Calculated properties

r2SCAN molecular dynamics run on Si0.5Ge0.5(100)-(2×1), with one H on each dimer atom, then modified (added HCl: 3.3 per nm²), recoil ejection of SiCl3 from the surface, kick along the outward normal to the group SiCl3 as a whole, which has 1 Si-Ge bond to the surface and whose Si lies 1.19 Å below the highest atom, 1.22 nm² cell at 0 K, one trajectory after a recoil of 4.139 eV finished: magnetic moment within the SiCl3's atomic spheres (at 22.79 fs) = 0.00 μB, magnetic moment within the SiCl3's atomic spheres (at 46.99 fs) = 0.00 μB, magnetic moment within the SiCl3's atomic spheres (at 75.59 fs) = 0.00 μB, magnetic moment within the SiCl3's atomic spheres (at 112.99 fs) = 0.00 μB, magnetic moment within the SiCl3's atomic spheres (at 170.19 fs) = 0.44 μB